Simulation summary

- the reaction Al(CH3)2Cl2* + RuCl(CO)3* → Ru(CH3)Cl(CO)3* + Al(CH3)Cl2* on Al/Ru-terminated RuAl(110): harmonic transition-state theory on optB88-vdW//rev-vdW-DF2 (remark: the same calculation in rev-vdW-DF2 missed its lab check on barriers; a bond is so stretched that an adsorbate may be little more than its pieces; the barrier may be far too high, as the path may not begin at the reactant's lowest pose; the path may not begin at the reactant's pose) log10 of the forward rate constant in s⁻¹ (200 °C, per site at unit coverages) -8.4, log10 of the forward rate constant in s⁻¹ (300 °C, per site at unit coverages) -4.5, log10 of the forward rate constant in s⁻¹ (400 °C, per site at unit coverages) -1.7
- the reaction MoO2I2* → MoOI2* + O* on Mo(321) precovered with 7.2 CO per nm², 1.11 nm² cell: harmonic transition-state theory on rev-vdW-DF2 (remark: this method missed its lab check on clean surfaces' barriers; the layer rearranges into a higher form than its reference, and a lower one may exist; it may split as it lands; the saddle has no imaginary mode on a rigid slab; the surface itself rearranges; may be too fast, as any rise to the separated fragments isn't counted) log10 of the forward rate constant in s⁻¹ (200 °C) 9.7, log10 of the forward rate constant in s⁻¹ (300 °C) 10.2, log10 of the forward rate constant in s⁻¹ (400 °C) 10.5
- reaction Cu(CH3C(O)CHC(CH2)O)(acac)* → Cu(acac)* + CH3C(O)CHC(CH2)O* on Al/Cu-terminated θ-CuAl2(101), acac: acetylacetonate: harmonic transition-state theory on RPBE//rev-vdW-DF2 (remark: the saddle has no imaginary mode on a rigid slab; further bonds break past the saddle) log10 of the forward rate constant in s⁻¹ (200 °C) 12.1, log10 of the forward rate constant in s⁻¹ (300 °C) 12.2, log10 of the forward rate constant in s⁻¹ (400 °C) 12.2, log10 of the backward rate constant in s⁻¹ (300 °C, per site at unit coverages) 5.6
- the reaction CH3CH2OH* → CH3CHOH* + H* on Ru(0001) precovered with 9.8 O per nm², 1.02 nm² cell: harmonic transition-state theory on rev-vdW-DF2 (remark: this method missed its lab check on clean surfaces' barriers; the barrier may be too high, as the path starts above the reactants' lowest state) log10 of the forward rate constant in s⁻¹ (200 °C) 1.8, log10 of the forward rate constant in s⁻¹ (300 °C) 3.8, log10 of the forward rate constant in s⁻¹ (400 °C) 5.2, log10 of the backward rate constant in s⁻¹ (300 °C, per site at unit coverages) 10.5
- dissociation of adsorbed Rh(chd) into adsorbed Rh(cyclo[CH2CHCHCHCHCH]) and adsorbed H on Rh(100), chd: 1,3-cyclohexadiene: harmonic transition-state theory on rev-vdW-DF2 (remark: this method missed its lab check on barriers) log10 of the forward rate constant in s⁻¹ (200 °C) 5.9, log10 of the forward rate constant in s⁻¹ (300 °C) 7.1, log10 of the forward rate constant in s⁻¹ (400 °C) 8.0
- CH3CH(CH3)OH(ads) → CH3CH(CH2)OH(ads) + H(ads) on Ir(111) at a Cl precoverage of 7.8 nm⁻², 1.03 nm² surface supercell: harmonic transition-state theory on RPBE//rev-vdW-DF2 (remark: the layer rearranges into a higher form than its reference, and a lower one may exist; the search may have missed a lower arrangement of the layer; may be too fast, as any rise to the separated fragments isn't counted; the reactant is unbound in this method, so this means little) log10 of the forward rate constant in s⁻¹ (200 °C) -2.0, log10 of the forward rate constant in s⁻¹ (300 °C) 0.4, log10 of the forward rate constant in s⁻¹ (400 °C) 2.2
- reaction HCl* → Cl* + H* on Si-terminated NiSi2(111) precovered with 5.2 Cl per nm², 1.15 nm² surface supercell: harmonic transition-state theory on r2SCAN+rVV10//rev-vdW-DF2 (remark: the same calculation in rev-vdW-DF2 missed its lab check on clean surfaces' barriers) log10 of the forward rate constant in s⁻¹ (200 °C) 9.4, log10 of the forward rate constant in s⁻¹ (300 °C) 9.9, log10 of the forward rate constant in s⁻¹ (400 °C) 10.3, log10 of the backward rate constant in s⁻¹ (300 °C, per site at unit coverages) 0.9
- dissociation of SiClI3* into SiI3* and Cl* on Si-terminated hexagonal MoSi2(10-11): harmonic transition-state theory on rev-vdW-DF2 (remark: this method missed its lab check on barriers; the surface itself rearranges) log10 of the forward rate constant in s⁻¹ (200 °C) 4.2, log10 of the forward rate constant in s⁻¹ (300 °C) 5.8, log10 of the forward rate constant in s⁻¹ (400 °C) 6.9, log10 of the reaction probability per collision from the gas (300 °C) -5.8
- reaction Al(EtCp)(CH3)* → Al(EtCp)* + CH3* on Al-terminated Ni2Al3(10-11): harmonic transition-state theory on r2SCAN+rVV10//rev-vdW-DF2 (remark: the same calculation in rev-vdW-DF2 missed its lab check on barriers; an adsorbate's ring lies on the surface, and has nearly left its metal; the barrier may be too low, as DFT didn't follow the whole path) log10 of the forward rate constant in s⁻¹ (200 °C) 9.5, log10 of the forward rate constant in s⁻¹ (300 °C) 10.3, log10 of the forward rate constant in s⁻¹ (400 °C) 10.8
- the reaction H2* → 2 H* on Al/Ni-terminated NiAl(110) precovered with 4.3 N(CH3)2 per nm², 0.94 nm² cell: harmonic transition-state theory on rev-vdW-DF2 (remark: this method missed its lab check on clean surfaces' barriers; the barrier may be far too high, as the path may not begin at the reactant's lowest pose) log10 of the forward rate constant in s⁻¹ (200 °C) 7.3, log10 of the forward rate constant in s⁻¹ (300 °C) 7.8, log10 of the forward rate constant in s⁻¹ (400 °C) 8.1, log10 of the backward rate constant in s⁻¹ (300 °C, per site at unit coverages) 4.3
- surface reaction O2(ads) → 2 O(ads) on O-precovered tetragonal WSi2(112) (Si termination, 12.9 O/nm²), 1.24 nm² surface supercell: harmonic transition-state theory on r2SCAN+rVV10//rev-vdW-DF2 (remark: the same calculation in rev-vdW-DF2 missed its lab check on clean surfaces' barriers; the surface itself rearranges; the layer rearranges into a higher form than its reference, and a lower one may exist; it may split as it lands; may include a further rebuilding of the surface) log10 of the forward rate constant in s⁻¹ (200 °C) 7.0, log10 of the forward rate constant in s⁻¹ (300 °C) 8.1, log10 of the forward rate constant in s⁻¹ (400 °C) 8.9
- AlH(CH3)Cl* → AlHCl* + CH3* on the Al/Cu-terminated η2-CuAl(001) surface, indexed with b < c < a: harmonic transition-state theory on optB88-vdW//rev-vdW-DF2 (remark: the same calculation in rev-vdW-DF2 missed its lab check on barriers) log10 of the forward rate constant in s⁻¹ (200 °C) 5.6, log10 of the forward rate constant in s⁻¹ (300 °C) 6.8, log10 of the forward rate constant in s⁻¹ (400 °C) 7.7, log10 of the backward rate constant in s⁻¹ (300 °C, per site at unit coverages) 7.2, log10 of the reaction probability per collision from the gas (300 °C) 0.0
- CH3OH* → CH3O* + H* on D0₂₃-ZrAl3(110), Al-terminated: harmonic transition-state theory on rev-vdW-DF2 (remark: this method missed its lab check on barriers) log10 of the forward rate constant in s⁻¹ (200 °C) 10.0, log10 of the forward rate constant in s⁻¹ (300 °C) 10.5, log10 of the forward rate constant in s⁻¹ (400 °C) 10.9, log10 of the backward rate constant in s⁻¹ (300 °C, per site at unit coverages) -1.6, log10 of the reaction probability per collision from the gas (300 °C) -0.1
- reaction Co(iPr-amd)2* → Co(CH3CH(CH3)NC(CH2)NCH(CH3)CH3)(iPr-amd)* + H* on Si-terminated CoSi2(111) precovered with 6.1 H per nm², 1.49 nm² cell, iPr-amd: N,N'-diisopropylacetamidinate: harmonic transition-state theory on r2SCAN+rVV10//rev-vdW-DF2 (remark: the same calculation in rev-vdW-DF2 missed its lab check on clean surfaces' barriers; may be too fast, as any rise to the separated fragments isn't counted; may be bound too weakly, as this method favours another spin) log10 of the forward rate constant in s⁻¹ (200 °C) 5.1, log10 of the forward rate constant in s⁻¹ (300 °C) 6.4, log10 of the forward rate constant in s⁻¹ (400 °C) 7.4
- the reaction Si2H6* → SiH3SiH2* + H* on Ni/Si-terminated NiSi(111) precovered with 0.6 iPr-dad per nm², 1.54 nm² cell, iPr-dad: 1,4-diisopropyl-1,4-diazabutadiene: harmonic transition-state theory on RPBE//rev-vdW-DF2 (remark: an adsorbed state may be short-lived; the reactant is unbound in this method, so this means little) log10 of the forward rate constant in s⁻¹ (200 °C) 12.9, log10 of the forward rate constant in s⁻¹ (300 °C) 13.0, log10 of the forward rate constant in s⁻¹ (400 °C) 13.0
- splitting of surface-bound SiH2Br2 into surface-bound SiH2Br and one bromine adatom on the silicon/titanium-terminated (131) face of C54 TiSi2 (a-axis shortest, c-axis longest): harmonic transition-state theory on rev-vdW-DF2 (remark: this method missed its lab check on barriers; an adsorbate has partly split; it probably has a faster way to split) log10 of the forward rate constant in s⁻¹ (200 °C) 11.7, log10 of the forward rate constant in s⁻¹ (300 °C) 11.9, log10 of the forward rate constant in s⁻¹ (400 °C) 12.0
- the reaction Si2H6* → SiH3SiH2* + H* on Ni-terminated δ-Ni2Si(100) (axes b < a < c) precovered with 2.9 PF3 per nm², 1.05 nm² cell: harmonic transition-state theory on RPBE//rev-vdW-DF2 (remark: the layer rearranges into a higher form than its reference, and a lower one may exist; it may split as it lands) log10 of the forward rate constant in s⁻¹ (200 °C) 13.0, log10 of the forward rate constant in s⁻¹ (300 °C) 13.0, log10 of the forward rate constant in s⁻¹ (400 °C) 13.0
- the reaction Si2H6* → SiH3SiH2* + H* on Si-terminated NbSi2(10-12) precovered with 3.9 N(CH3)2 per nm², 1.53 nm² cell: harmonic transition-state theory on r2SCAN+rVV10//rev-vdW-DF2 (remark: the same calculation in rev-vdW-DF2 missed its lab check on clean surfaces' barriers; the layer rearranges into a higher form than its reference, and a lower one may exist; an adsorbed state may be short-lived) log10 of the forward rate constant in s⁻¹ (200 °C) 13.0, log10 of the forward rate constant in s⁻¹ (300 °C) 13.1, log10 of the forward rate constant in s⁻¹ (400 °C) 13.1
- the reaction Ta(CH3)3Cl2* → Ta(CH3)2Cl2* + CH3* on Si-terminated TaSi2(10-12) precovered with 7.9 Cl per nm², 1.53 nm² cell: harmonic transition-state theory on r2SCAN+rVV10//rev-vdW-DF2 (remark: the same calculation in rev-vdW-DF2 missed its lab check on clean surfaces' barriers; the surface itself rearranges; the layer rearranges into a lower form than its reference; counts from the reactant's rearranged layer; the top may be too high, as its layer is in a higher form than the reactant's; may include a further rebuilding of the surface; DFT didn't follow the whole path; may be too fast, as any rise to the separated fragments isn't counted) log10 of the forward rate constant in s⁻¹ (200 °C) 0.1, log10 of the forward rate constant in s⁻¹ (300 °C) 2.0, log10 of the forward rate constant in s⁻¹ (400 °C) 3.3
- bond scission in TaI2* yielding TaI* + I* on Al-terminated Al3Ta(110) after adsorption of an additional 17.2 Al atoms nm⁻², 1.4 nm² surface supercell: harmonic transition-state theory on r2SCAN+rVV10//rev-vdW-DF2 (remark: the same calculation in rev-vdW-DF2 missed its lab check on clean surfaces' barriers; the surface itself rearranges; an adsorbed state may be short-lived) log10 of the forward rate constant in s⁻¹ (200 °C) 9.3, log10 of the forward rate constant in s⁻¹ (300 °C) 10.0, log10 of the forward rate constant in s⁻¹ (400 °C) 10.6